DFT results

rev-vdW-DF2 run on clean Si(001)-(2×1) surface, band of the bend of SiH bonded to three Si (2 modes per cell) at the reacting site after the step SiH3CH3(g) → SiH2CH3* + H* (at the two atoms of one dimer (bare Si and bare Si)), 2.4 nm² supercell (remark: the product may have lower forms) finished: ω_harm (intensity-weighted mean) = 593 cm^-1
r²SCAN run on monoclinic HfO2 in P21/c, Ba on Hf's site next to interstitial H, charge -1, C1 symmetry, local vibrational mode: the 2nd highest of 2, a bend or wag of H across its bond to O finished: harmonic wavenumber = 947 cm^-1, harmonic wavenumber after ¹⁶O → ¹⁸O isotopic substitution of one oxygen atom 0.97 Å from the defect's hydrogen = 944 cm^-1